DFT results

| Compound | Symmetry | Theory | Result |
|---|---|---|---|
| Fm-3m CaSe(100) on Ibam SiSe2(010) | - | r2SCAN+rVV10 | work of separation 0.356 J/m²; shortest distance across 3.13 Å; interface dipole 0.305 eV |
| trigonal Ca<sub>4</sub>Bi<sub>3</sub>Sb | P3m1 | DFT-PBEsol | formation energy -0.83 eV per atom |
| GaAs0.0625Sb0.9375/In0.625Ga0.375As on InP(001) | - | HSE06 + SOC | electron barrier from the first layer into the second -0.902 eV; hole barrier from the first layer into the second 0.750 eV; calculated first layer's gap 0.688 eV; calculated second layer's gap 0.536 eV |
| BeTe(001) contacted by TiAl | - | DFT (r2SCAN) | interface energy 0.725 J/m² |
| junction between Na<sub>0.5</sub>K<sub>0.5</sub>SbO<sub>3</sub> and PbTiO<sub>3</sub> on La<sub>0.5</sub>Y<sub>0.5</sub>Ga<sub>0.25</sub>Sc<sub>0.75</sub>O<sub>3</sub>(001) | - | a dielectric-dependent hybrid + SOC | hole barrier from the first layer into the second -1.66 eV; calculated first layer's gap 2.19 eV; calculated second layer's gap 2.43 eV |
| P-3m1 SrMg2As2(10-11) on P-3m1 CaMg2As2(10-11) | - | r2SCAN+rVV10 | work of separation 1.38 J/m²; shortest distance across 2.64 Å; interface dipole -0.355 eV |
| monoclinic GeSi<sub>2</sub>O<sub>6</sub> | C2 | DFT (r2SCAN) | density 3.21 g/cm³; energy above competing phases 29 meV/atom; cohesive energy 5.95 eV/atom |
| R-3m PtCoO2(01-12) on Pm-3m Ti3InN(100), fit 3 | - | r2SCAN+rVV10 | work of separation 3.61 J/m²; shortest distance across 1.92 Å; contact potential 1.39 eV |